Computed values

With r2SCAN meta-GGA, we obtain for a silicon vacancy close to the interface between a SiO<sub>2</sub> overlayer and 4H-SiC(11-20) (distance to interface 1: 5.3 Å, within 4H-SiC, site coordination: 4 C) (remark: one site in one model; the defect moves or rebonds away from this site; the same calculation in HSE06 missed its lab check) a +2/+1 CTL referenced to the 4H-SiC VBM of 0.90 eV and a +1/-1 CTL referenced to the 4H-SiC VBM of 1.38 eV.